Calculated properties

| Compound | System | Theory | Remark | Calculated band gap of the slab (before the kick) [eV] |
|---|---|---|---|---|
| fluorinated bixbyite In2O3(111), with 10.1 F per nm² | recoil ejection of F from the surface, kick along the outward normal to the F atom, which has 1 F-In bond to the surface and is outermost, 1.78 nm² cell at 0 K | DFT (r2SCAN) | on a coarse k-mesh that may miss the band edges | 1.49 |
| reconstructed clean m-HfO$_{2}$(001) surface, subsequently with O exchanged for 2 F (5.7 per nm²) | recoil ejection of HfF from the surface, kick along the outward normal to the group HfF as a whole, which has 3 Hf-O and 3 Hf-F bonds to the surface and whose Hf lies 1.69 Å below the highest atom, 1.06 nm² cell at 0 K | DFT (r2SCAN) | on a coarse k-mesh that may miss the band edges | 4.28 |